Computed values

Ba2 C1 I2 N2 [#12], neutral I-on-C antisite, 28-atom supercell, referenced to the pure elements by r²SCAN → formation energy E_f 5.8 eV
AlB2-type yttrium diboride [#191], substitutional Cd on the Y site, sublattice concentration 1/8 by GGA-PBEsol → substitution energy E_sub 2.9 eV
I2 S2 Zr1 [#12], sheet, 1 layer thick by r2SCAN+D3(BJ) → formation enthalpy -1.3 eV per atom
SnCoGe [F-43m], (110) surface, 18.7 Å film by rMS-RPBEl (remark: doubtful: it includes the strain energy of another functional's geometry) → surface energy per unit area 1.0 J m⁻²
InAg8Te6 [P1], middle pair by HSE06 (remark: doubtful: it includes the strain energy of another functional's geometry) → defect–defect interaction energy (negative if attractive) -0.862 eV
Y3Cu2Ga7 [C2/m], Zn substituting for Ga (7-fold site), 1 in 21 by HSE06 (remark: doubtful: it includes the strain energy of another functional's geometry) → substitution energy E_sub 0.3 eV
calcium peroxide (CaO2), (001) film, ~14 Å thick by HISS → IP 5.6 eV
Al5 Ni1(11-20) slab [#164], 7.0 Å thick layer by r²SCAN → surface energy per unit area 1.3 J m⁻²
ditantalum nitride (Ta2N) [#162], substitutional B on the N site (site 2 of 2), sublattice concentration 1/9 by TM → mean density of states in a window of roughly ±0.4 eV centred on EF 0.315 states/eV per atom
Ge5 Se3 Sn2 Te4 [#1], neutral vacant Se site (4-fold site), 28-atom supercell, referenced to the pure elements by PET-OMAD-S (machine-learned potential) → formation energy E_f 1.7 eV
Mo1 Ni2 Pt1 [#62], neutral Mo-on-Ni antisite (site 2 of 2), 32-atom supercell, referenced to the pure elements by r²SCAN → formation energy E_f 0.6 eV
Al1 Ga1 Se3 [#9] by PBEsol+D3(BJ) (remark: doubtful: it includes the strain energy of another functional's geometry) → formation enthalpy -0.6 eV per atom
S2 Sn1 Sr1(010) slab [#8], 8.8 Å thick layer by GGA-PBEsol → surface energy per unit area 0.3 J m⁻²
Ni1 Pt2 Ti3 [#11] by EAM (force field) (remark: doubtful: it relaxed to a cell whose proportions differ from the given one's by over 8%) → V/N 15 Å³/atom
Cs1 Rh1 Se2(11-20) slab [#164], 7.7 Å thick layer by vdW-DF2 → calculated Eg^dir 0.412 eV
D03 Cu3Al, substitutional Ti on the Al site, sublattice concentration 1/8 by r2SCAN+SOC → mean density of states in a window of roughly ±0.4 eV centred on EF 0.369 states/eV per atom
Ga4 Ir3 Pt1(110) slab [#123], 6.2 Å thick layer by HISS → work function φ 4.9 eV
Cd1 Hg2 Se3(010) slab [#9], 13.0 Å thick layer by GGA-PBEsol → conduction band minimum below the vacuum level 4.9 eV
Ca1 Cu2 Mg2(001) slab [#12], 10.0 Å thick layer by HSE12s → work function φ 3.3 eV
F5 Na1 O1 Rb2 Zr1(100) slab [#107], 9.2 Å thick layer by r²SCAN → conduction band minimum below the vacuum level 1.5 eV
chromium monophosphide (CrP) [#109], (100) face, 9.0 Å thick layer by LDA → mean density of states in a window of roughly ±0.2 eV centred on EF 0.882 states/eV per atom, near-EF spin polarization 12.38 %, maximum local spin moment 2.951 Bohr magnetons
LaNiRuGe2 [I-4m2] by HSE06 → mean density of states in a window of roughly ±0.2 eV centred on EF 0.293 states/eV per atom
chalcopyrite ZnGeSb2 [#122] by mBEEF → V/N 29 Å³/atom
Sb1 Sc1 Y1 [#129] by MS-PBEl (remark: doubtful: it includes the strain energy of another functional's geometry) → formation enthalpy -0.9 eV per atom
w-boron nitride by GGA-PBEsol → calculated largest spacing between adjacent energy levels near the Fermi level 4.948 eV, calculated energy of the lowest unoccupied state relative to the highest occupied state 4.948 eV [observed: BN (hexagonal (α-BN), P63/mmc): band gap = 6.0 eV (approximate)]
FeNiSnO4 [Imma], Cu substituting for Fe, 1 in 4 by r2SCAN+rVV10 → substitution energy E_sub 0.7 eV
In6AlP5Sb2 [P1], neutral In vacancy (site 1 of 6), 28-atom cell, from the pure elements by SevenNet-0 (machine-learned potential) → formation energy E_f 1.2 eV
Al3 Cr1 [#139], substitutional Mo on the Cr site, sublattice concentration 1/8 by LDA (remark: doubtful: it includes the strain energy of another functional's geometry) → substitution energy E_sub -0.7 eV
Mn1 Pt2 Sc1 [#123], substitutional Mo on the Mn site, sublattice concentration 1/8 by MS-B86bl (remark: doubtful) → net spin magnetization integrated over the cell 29.87 Bohr magnetons
Mg3Y3CuGe2 [P-62m], neutral Cu-on-Y antisite, 27-atom cell by HSE06 → mean density of states in a window of roughly ±0.4 eV centred on EF 0.235 states/eV per atom
Tl5BiSe4 [C2/m], (100) surface, 8.4 Å film by TASK → IP 4.2 eV
As5 P1 [#39], sheet, 1 layer thick by rev-vdW-DF2 (remark: doubtful) → conduction band minimum below the vacuum level 4.0 eV